At the HSE06 hybrid DFT level, the Sc_Hf–Sc_Hf complex in m-hafnium oxide (remark: the host may rearrange around Sc_Hf–Sc_Hf(+1)) shows a total magnetic moment in charge state +1 of 1 Bohr magnetons.